Computed values

- single Os atom adsorbed on Mo(110): transition-state theory on r²SCAN+rVV10 (remark: this method missed its lab check on barriers) rate per path of hopping in the easiest direction (25 °C) 0.0061 s⁻¹, rate per path of hopping in the easiest direction (100 °C) 4.6 s⁻¹, rate per path of hopping in the easiest direction (250 °C) 8900 s⁻¹, rate per path of hopping in the easiest direction (400 °C) 590000 s⁻¹
- vacuum-separated HfO₂ (1̄11) slab containing 6 cation layers and constructed from the monoclinic structure (space group P21/c), H₂O adsorbed on both faces, 2 per 44 Å² on each: r²SCAN on r²SCAN+rVV10 geometries (remark: not checked against measurements) energy relative to the bulk monoclinic (P21/c) phase and free H2O at 0 K 50.2 meV per cation